Relaxed structures from a DFT study of the reaction (O)2AlMe* + H2O → (O)2Al(OH)* + CH4 (co-reactant's ligand exchange; following O-H* + AlMe3 → O-AlMe2* + CH4 and then O-H* + O-AlMe2* → (O)2AlMe* + CH4; the grafted Al is bonded to two O and one OH of the surface) on hydroxylated α-Al2O3(0001), with 15.3 bridging OH per nm²

They can include metastable forms and reference structures, such as a clean host or a free molecule. Learned potentials proposed many of the starting structures, and made any amorphous part.

A slab (Al50CH24O85), relaxed in r2SCAN+rVV10 with the first 35 atoms held:
160
Lattice="12.5758 0 0 -6.2879 10.891 0 0 0 22.5" pbc="T T F"
Al 0.001 0 6
Al 8.085 1.556 6
Al 3.594 3.112 6
Al -0.897 4.668 6
Al 7.187 6.224 6
Al 2.696 7.78 6
Al -1.796 9.335 6
O 11.002 0.59 6.137
O 1.299 1.069 6.137
O 3.871 1.453 6.137
O 6.511 2.146 6.137
O 9.383 2.625 6.137
O -0.621 3.009 6.137
O 2.019 3.702 6.137
O 4.892 4.181 6.137
O 7.464 4.565 6.137
O -2.472 5.258 6.137
O 0.401 5.737 6.137
O 2.972 6.121 6.137
O 5.612 6.814 6.137
O -4.091 7.293 6.137
O -1.519 7.677 6.137
O 1.121 8.369 6.137
O 3.994 8.848 6.137
O 6.565 9.233 6.137
O -3.37 9.925 6.137
O -0.498 10.404 6.137
O 2.074 10.788 6.137
Al 5.39 1.038 7.002
Al 0.899 2.594 7.002
Al 8.984 4.149 7.002
Al 4.492 5.705 7.002
Al 0.001 7.261 7.002
Al -4.49 8.817 7.002
Al 3.594 10.373 7.002
Al 2.694 0.521 7.282
Al 10.781 2.076 7.28
Al 6.288 3.632 7.281
Al 1.797 5.186 7.283
Al -2.695 6.74 7.281
Al 5.391 8.297 7.281
Al 0.899 9.854 7.279
O 4.279 0.064 8.285
O 6.788 0.556 8.282
O 9.599 0.934 8.275
O -0.216 1.621 8.28
O 2.298 2.114 8.278
O 5.104 2.488 8.278
O 7.868 3.179 8.277
O 10.381 3.671 8.277
O 0.613 4.043 8.276
O 3.376 4.735 8.279
O 5.89 5.227 8.277
O 8.698 5.601 8.278
O -1.117 6.292 8.283
O 1.397 6.787 8.28
O 4.208 7.158 8.279
O 6.972 7.844 8.282
O -3.091 8.335 8.282
O -0.287 8.713 8.279
O 2.479 9.401 8.28
O 4.994 9.894 8.279
O -4.773 10.266 8.279
Al 8.089 1.562 9.143
Al -1.797 9.33 9.143
Al 0.007 0.001 9.151
Al 3.589 3.114 9.152
Al -0.897 4.664 9.157
Al 7.187 6.22 9.155
Al 2.698 7.779 9.154
Al 5.386 1.043 9.611
Al 0.894 2.601 9.617
Al 8.979 4.152 9.612
Al 4.486 5.706 9.614
Al -0.004 7.251 9.609
Al -4.497 8.809 9.615
Al 3.604 10.37 9.602
O 8.372 0.129 10.446
O 11.186 0.476 10.465
O 1.111 0.965 10.466
O 3.87 1.673 10.466
O 6.695 2.039 10.455
O 9.194 2.52 10.464
O -0.629 3.227 10.468
O 2.2 3.592 10.468
O 4.704 4.075 10.461
O 7.458 4.787 10.463
O -2.295 5.142 10.466
O 0.206 5.617 10.451
O 2.963 6.344 10.458
O 5.797 6.702 10.465
O 8.304 7.183 10.474
O -1.51 7.908 10.491
O 1.286 8.28 10.465
O 3.797 8.741 10.469
O 6.563 9.455 10.466
O -3.187 9.818 10.462
O -0.68 10.287 10.483
Al 0.937 9.884 11.323
Al 2.69 0.524 11.388
Al 10.777 2.068 11.39
Al 6.283 3.632 11.386
Al 1.784 5.204 11.424
Al -2.684 6.72 11.417
Al 5.384 8.294 11.391
Al 12.551 0.016 11.722
Al 8.059 1.585 11.717
Al 3.566 3.142 11.719
Al -0.939 4.686 11.732
Al 7.16 6.246 11.727
Al 2.667 7.749 11.734
Al -1.841 9.356 11.703
O 6.911 0.43 12.54
H 4.818 0.615 12.622
O 9.591 1.084 12.557
O -0.428 1.535 12.629
O 2.449 1.995 12.609
H 0.318 2.157 12.649
O 5.106 2.655 12.568
O 7.652 3.091 12.63
O 10.516 3.539 12.61
O 0.607 4.212 12.579
O 3.152 4.642 12.623
O 6.037 5.11 12.611
O 8.694 5.763 12.574
O -1.313 6.213 12.602
O 1.518 6.683 12.581
O 4.221 7.313 12.551
O 6.758 7.769 12.628
O -2.964 8.236 12.594
H 7.508 8.387 12.64
O 2.284 9.317 12.61
O 5.128 9.78 12.603
H 3.045 9.93 12.603
O -4.77 10.438 12.573
O -2.205 10.868 12.626
H 8.409 3.701 12.656
H 3.87 5.29 12.693
O -0.304 8.864 12.734
Al 0.004 7.101 13.301
H 2.844 1.727 13.443
H -1.673 3.259 13.443
H 6.435 4.825 13.437
H 5.494 9.491 13.442
H 7.098 0.288 13.475
H 9.745 1.305 13.476
H 5.259 2.94 13.469
H 0.895 4.395 13.475
H 8.896 5.945 13.49
H 4.378 7.458 13.483
H -2.729 8.033 13.5
H -0.176 9.44 13.51
H -4.626 10.725 13.474
H 1.736 9.575 14.227
O 1.168 10.007 14.911
C -0.05 7.086 15.274
H -0.377 6.1 15.625
H 0.996 9.344 15.586
H 0.927 7.252 15.743
H -0.754 7.801 15.718

A slab (Al50CH24O85), relaxed in r2SCAN+rVV10 with the first 35 atoms held:
160
Lattice="12.5758 0 0 -6.2879 10.891 0 0 0 22.5" pbc="T T F"
Al 0.001 0 6
Al 8.085 1.556 6
Al 3.594 3.112 6
Al -0.897 4.668 6
Al 7.187 6.224 6
Al 2.696 7.78 6
Al -1.796 9.335 6
O 11.002 0.59 6.137
O 1.299 1.069 6.137
O 3.871 1.453 6.137
O 6.511 2.146 6.137
O 9.383 2.625 6.137
O -0.621 3.009 6.137
O 2.019 3.702 6.137
O 4.892 4.181 6.137
O 7.464 4.565 6.137
O -2.472 5.258 6.137
O 0.401 5.737 6.137
O 2.972 6.121 6.137
O 5.612 6.814 6.137
O -4.091 7.293 6.137
O -1.519 7.677 6.137
O 1.121 8.369 6.137
O 3.994 8.848 6.137
O 6.565 9.233 6.137
O -3.37 9.925 6.137
O -0.498 10.404 6.137
O 2.074 10.788 6.137
Al 5.39 1.038 7.002
Al 0.899 2.594 7.002
Al 8.984 4.149 7.002
Al 4.492 5.705 7.002
Al 0.001 7.261 7.002
Al -4.49 8.817 7.002
Al 3.594 10.373 7.002
Al 2.694 0.521 7.281
Al 10.781 2.076 7.28
Al 6.288 3.633 7.281
Al 1.797 5.187 7.283
Al -2.695 6.74 7.281
Al 5.39 8.297 7.282
Al 0.901 9.853 7.279
O 4.277 0.064 8.285
O 6.787 0.556 8.282
O 9.6 0.934 8.274
O -0.215 1.621 8.28
O 2.299 2.113 8.278
O 5.104 2.487 8.279
O 7.868 3.178 8.278
O 10.381 3.671 8.277
O 0.613 4.042 8.276
O 3.376 4.734 8.279
O 5.89 5.227 8.277
O 8.697 5.601 8.278
O -1.118 6.292 8.281
O 1.397 6.785 8.278
O 4.207 7.157 8.279
O 6.972 7.845 8.284
O -3.092 8.337 8.282
O -0.287 8.714 8.276
O 2.48 9.401 8.279
O 4.995 9.894 8.279
O -4.772 10.267 8.281
Al 8.091 1.559 9.145
Al -1.794 9.33 9.137
Al 0.004 0.001 9.15
Al 3.589 3.114 9.151
Al -0.897 4.664 9.156
Al 7.186 6.22 9.155
Al 2.697 7.779 9.16
Al 5.388 1.042 9.609
Al 0.894 2.603 9.615
Al 8.979 4.152 9.612
Al 4.485 5.708 9.616
Al -0.002 7.25 9.606
Al -4.498 8.81 9.615
Al 3.601 10.367 9.606
O 8.371 0.13 10.446
O 0.205 5.616 10.448
O 11.187 0.477 10.465
O 1.109 0.967 10.465
O 3.87 1.668 10.47
O 6.695 2.035 10.461
O 9.195 2.521 10.464
O -0.628 3.228 10.468
O 2.203 3.591 10.467
O 4.707 4.073 10.461
O 7.459 4.788 10.463
O -2.294 5.143 10.466
O 2.965 6.344 10.461
O 5.797 6.702 10.468
O 8.305 7.186 10.476
O -1.516 7.908 10.48
O 1.284 8.275 10.457
O 3.8 8.74 10.467
O 6.564 9.456 10.47
O -3.19 9.822 10.472
O -0.68 10.291 10.485
Al 0.944 9.874 11.341
Al 2.679 0.529 11.383
Al 10.778 2.071 11.388
Al 6.287 3.631 11.386
Al 1.785 5.206 11.424
Al -2.683 6.721 11.412
Al 5.379 8.294 11.397
Al 12.546 0.015 11.72
Al 8.063 1.581 11.718
Al 3.57 3.147 11.717
Al -0.936 4.692 11.732
Al 7.16 6.247 11.729
Al 2.661 7.759 11.746
Al -1.834 9.349 11.687
O 6.923 0.428 12.56
H 4.831 0.643 12.552
O 9.597 1.089 12.559
O -0.426 1.536 12.629
O 2.451 1.998 12.605
H 0.314 2.166 12.644
O 5.109 2.646 12.565
O 7.655 3.09 12.63
O 10.519 3.544 12.61
O 0.608 4.206 12.579
O 3.154 4.641 12.625
O 6.038 5.106 12.609
O 8.697 5.767 12.571
O -1.307 6.22 12.602
O 1.515 6.672 12.578
O 4.218 7.315 12.559
O 6.759 7.768 12.632
O -2.956 8.244 12.605
H 7.511 8.383 12.649
O 2.249 9.307 12.605
O 5.132 9.78 12.608
O -4.769 10.45 12.583
O -2.181 10.881 12.637
H 8.412 3.7 12.654
H 3.865 5.296 12.701
O -0.304 8.87 12.701
H 3 9.921 12.663
Al 0.011 7.128 13.293
H -1.664 3.266 13.441
H 6.426 4.825 13.441
H 5.503 9.487 13.443
H 7.183 0.216 13.46
H 9.762 1.327 13.471
H 2.832 1.758 13.452
H 5.277 2.91 13.47
H 0.892 4.418 13.469
H 8.899 5.938 13.49
H 4.35 7.492 13.489
H -2.674 7.984 13.483
H -0.272 9.433 13.51
H -4.671 10.787 13.473
H -1.541 10.619 14.343
O -0.769 10.416 14.911
C -0.07 7.227 15.258
H -1.069 7.478 15.643
H -1.056 9.776 15.569
H 0.181 6.264 15.716
H 0.634 7.956 15.675

A slab (Al50CH24O85), relaxed in r2SCAN+rVV10 with the first 35 atoms held:
160
Lattice="12.5758 0 0 -6.2879 10.891 0 0 0 22.5" pbc="T T F"
Al 0.001 0 6
Al 8.085 1.556 6
Al 3.594 3.112 6
Al -0.897 4.668 6
Al 7.187 6.224 6
Al 2.696 7.78 6
Al -1.796 9.335 6
O 11.002 0.59 6.137
O 1.299 1.069 6.137
O 3.871 1.453 6.137
O 6.511 2.146 6.137
O 9.383 2.625 6.137
O -0.621 3.009 6.137
O 2.019 3.702 6.137
O 4.892 4.181 6.137
O 7.464 4.565 6.137
O -2.472 5.258 6.137
O 0.401 5.737 6.137
O 2.972 6.121 6.137
O 5.612 6.814 6.137
O -4.091 7.293 6.137
O -1.519 7.677 6.137
O 1.121 8.369 6.137
O 3.994 8.848 6.137
O 6.565 9.233 6.137
O -3.37 9.925 6.137
O -0.498 10.404 6.137
O 2.074 10.788 6.137
Al 5.39 1.038 7.002
Al 0.899 2.594 7.002
Al 8.984 4.149 7.002
Al 4.492 5.705 7.002
Al 0.001 7.261 7.002
Al -4.49 8.817 7.002
Al 3.594 10.373 7.002
Al 2.693 0.521 7.282
Al 10.782 2.076 7.281
Al 6.288 3.633 7.281
Al 1.797 5.186 7.283
Al -2.696 6.74 7.281
Al 5.391 8.297 7.281
Al 0.9 9.854 7.277
O 4.279 0.065 8.284
O 6.789 0.557 8.283
O 9.6 0.934 8.274
O -0.215 1.621 8.28
O 2.299 2.114 8.278
O 5.105 2.487 8.281
O 7.867 3.177 8.279
O 10.381 3.672 8.279
O 0.613 4.043 8.276
O 3.377 4.733 8.278
O 5.89 5.226 8.277
O 8.698 5.6 8.279
O -1.118 6.292 8.283
O 1.396 6.787 8.278
O 4.208 7.156 8.276
O 6.972 7.844 8.283
O -3.092 8.335 8.28
O -0.288 8.715 8.278
O 2.479 9.401 8.277
O 4.994 9.894 8.278
O -4.774 10.266 8.28
Al 8.092 1.56 9.143
Al 2.7 7.778 9.149
Al -1.799 9.33 9.135
Al 0.006 0.002 9.155
Al 3.589 3.114 9.155
Al -0.896 4.664 9.159
Al 7.186 6.22 9.157
Al 5.384 1.046 9.61
Al 0.896 2.6 9.618
Al 8.98 4.155 9.614
Al 4.488 5.705 9.615
Al -0.006 7.25 9.606
Al -4.503 8.809 9.617
Al 3.609 10.367 9.601
O 8.377 0.129 10.448
O 11.186 0.478 10.463
O 1.109 0.965 10.468
O 3.868 1.673 10.468
O 6.694 2.028 10.473
O 9.194 2.521 10.465
O -0.627 3.23 10.468
O 2.202 3.593 10.469
O 4.707 4.073 10.462
O 7.46 4.786 10.465
O -2.292 5.145 10.471
O 0.205 5.619 10.451
O 2.96 6.341 10.452
O 5.797 6.7 10.465
O 8.306 7.183 10.472
O -1.512 7.911 10.486
O 1.285 8.278 10.457
O 3.795 8.738 10.46
O 6.558 9.454 10.47
O -3.189 9.823 10.457
O -0.676 10.297 10.487
Al 0.942 9.877 11.309
Al 2.684 0.529 11.39
Al 10.782 2.071 11.385
Al 6.285 3.635 11.393
Al 1.784 5.205 11.425
Al -2.683 6.722 11.421
Al 5.378 8.286 11.411
Al 12.545 0.007 11.73
Al 8.063 1.589 11.717
Al 3.569 3.146 11.722
Al -0.936 4.693 11.737
Al 7.161 6.249 11.729
Al 2.674 7.744 11.723
Al -1.852 9.361 11.685
O 6.959 0.402 12.608
H 4.802 0.631 12.635
O 9.594 1.089 12.562
O -0.43 1.533 12.629
O 2.449 1.999 12.609
H 0.32 2.15 12.65
O 5.109 2.645 12.57
O 7.654 3.09 12.634
O 10.521 3.541 12.611
O 0.61 4.212 12.579
O 3.153 4.648 12.624
O 6.037 5.108 12.604
O 8.697 5.765 12.576
O -1.301 6.221 12.614
O 1.517 6.688 12.58
O 4.216 7.313 12.556
O 6.76 7.768 12.624
O -2.96 8.239 12.59
H 7.5 8.397 12.642
O 2.281 9.315 12.608
O 5.108 9.782 12.592
H 3.047 9.924 12.573
O -4.769 10.439 12.57
O -2.204 10.866 12.63
H 8.407 3.706 12.663
H 3.86 5.309 12.705
O -0.306 8.881 12.699
Al 0.011 7.13 13.302
H 7.446 0.141 13.395
H -1.661 3.262 13.441
H -0.265 9.503 13.435
H 9.778 1.332 13.469
H 2.826 1.733 13.45
H 5.269 2.922 13.472
H 0.9 4.399 13.473
H 6.404 4.849 13.452
H 8.886 5.957 13.494
H 4.282 7.547 13.491
H -2.73 8.041 13.499
H 5.347 9.518 13.484
H -4.629 10.695 13.481
H 2.853 8.807 14.314
O 3.459 8.535 15.029
C -0.014 7.315 15.262
H 2.969 7.864 15.514
H 0.59 8.157 15.623
H -1.019 7.465 15.674
H 0.382 6.422 15.759

A slab (Al50CH24O85), relaxed in r2SCAN+rVV10 with the first 35 atoms held:
160
Lattice="12.5758 0 0 -6.2879 10.891 0 0 0 22.5" pbc="T T F"
Al 0.001 0 6
Al 8.085 1.556 6
Al 3.594 3.112 6
Al -0.897 4.668 6
Al 7.187 6.224 6
Al 2.696 7.78 6
Al -1.796 9.335 6
O 11.002 0.59 6.137
O 1.299 1.069 6.137
O 3.871 1.453 6.137
O 6.511 2.146 6.137
O 9.383 2.625 6.137
O -0.621 3.009 6.137
O 2.019 3.702 6.137
O 4.892 4.181 6.137
O 7.464 4.565 6.137
O -2.472 5.258 6.137
O 0.401 5.737 6.137
O 2.972 6.121 6.137
O 5.612 6.814 6.137
O -4.091 7.293 6.137
O -1.519 7.677 6.137
O 1.121 8.369 6.137
O 3.994 8.848 6.137
O 6.565 9.233 6.137
O -3.37 9.925 6.137
O -0.498 10.404 6.137
O 2.074 10.788 6.137
Al 5.39 1.038 7.002
Al 0.899 2.594 7.002
Al 8.984 4.149 7.002
Al 4.492 5.705 7.002
Al 0.001 7.261 7.002
Al -4.49 8.817 7.002
Al 3.594 10.373 7.002
Al 2.693 0.521 7.281
Al 10.782 2.076 7.28
Al 6.288 3.633 7.281
Al 1.796 5.187 7.283
Al -2.695 6.74 7.281
Al 5.39 8.297 7.282
Al 0.9 9.854 7.278
O 4.279 0.065 8.285
O 6.788 0.557 8.283
O 9.601 0.934 8.273
O -0.214 1.62 8.278
O 2.299 2.115 8.278
O 5.105 2.488 8.281
O 7.866 3.178 8.279
O 10.379 3.672 8.276
O 0.614 4.043 8.276
O 3.377 4.734 8.279
O 5.889 5.227 8.278
O 8.697 5.601 8.278
O -1.118 6.292 8.281
O 1.398 6.785 8.278
O 4.207 7.156 8.28
O 6.971 7.844 8.283
O -3.092 8.336 8.28
O -0.287 8.714 8.277
O 2.48 9.4 8.28
O 4.995 9.894 8.279
O -4.773 10.267 8.279
Al 8.093 1.56 9.143
Al 3.589 3.115 9.15
Al -1.797 9.33 9.137
Al 0.007 0.003 9.152
Al -0.898 4.663 9.157
Al 7.186 6.22 9.156
Al 2.697 7.777 9.158
Al 5.386 1.043 9.611
Al 0.895 2.603 9.619
Al 8.98 4.155 9.613
Al 4.485 5.707 9.614
Al -0.007 7.249 9.605
Al -4.498 8.81 9.615
Al 3.607 10.367 9.603
O 8.376 0.132 10.445
O 0.203 5.619 10.447
O 11.186 0.476 10.464
O 1.112 0.967 10.467
O 3.868 1.672 10.466
O 6.694 2.029 10.472
O 9.192 2.522 10.464
O -0.634 3.227 10.457
O 2.206 3.596 10.471
O 4.708 4.074 10.464
O 7.459 4.787 10.464
O -2.294 5.144 10.468
O 2.963 6.34 10.466
O 5.796 6.701 10.467
O 8.304 7.184 10.474
O -1.514 7.911 10.482
O 1.285 8.272 10.456
O 3.798 8.738 10.467
O 6.563 9.456 10.467
O -3.189 9.823 10.459
O -0.674 10.295 10.488
Al 0.949 9.875 11.315
Al 2.687 0.527 11.396
Al 10.779 2.072 11.384
Al 6.29 3.633 11.39
Al 1.769 5.204 11.428
Al -2.681 6.722 11.42
Al 5.383 8.296 11.393
Al 12.548 0.019 11.724
Al 8.061 1.585 11.718
Al 3.576 3.134 11.71
Al -0.936 4.689 11.735
Al 7.163 6.248 11.728
Al 2.663 7.753 11.744
Al -1.848 9.358 11.689
O 6.956 0.403 12.61
H 4.802 0.627 12.641
O 9.593 1.09 12.564
O -0.431 1.539 12.623
O 2.449 2.011 12.605
H 0.31 2.168 12.646
O 5.114 2.644 12.564
O 7.656 3.092 12.631
O 10.516 3.542 12.61
O 0.603 4.216 12.565
O 3.193 4.657 12.625
O 6.036 5.11 12.608
H 3.921 5.304 12.638
O 8.696 5.765 12.575
O -1.305 6.222 12.607
O 1.522 6.674 12.589
O 4.221 7.313 12.559
O 6.758 7.77 12.628
O -2.965 8.239 12.589
H 7.509 8.387 12.642
O 2.256 9.308 12.602
O 5.128 9.78 12.604
H 3.025 9.905 12.641
O -4.772 10.447 12.576
O -2.206 10.864 12.629
H 8.413 3.702 12.658
O -0.31 8.869 12.7
Al 0.012 7.114 13.31
H 7.447 0.126 13.39
H -1.66 3.271 13.442
H 6.416 4.834 13.445
H -0.248 9.484 13.44
H 5.494 9.497 13.445
H 9.772 1.358 13.465
H 2.777 1.778 13.476
H 5.276 2.894 13.473
H 0.837 4.295 13.506
H 8.899 5.943 13.492
H 4.364 7.499 13.486
H -2.724 8.037 13.494
H -4.628 10.724 13.481
H 2.519 4.627 14.209
O 1.919 4.487 14.98
H 1.744 5.372 15.313
C -0.058 7.305 15.268
H -0.891 7.936 15.603
H 0.849 7.758 15.686
H -0.202 6.346 15.779
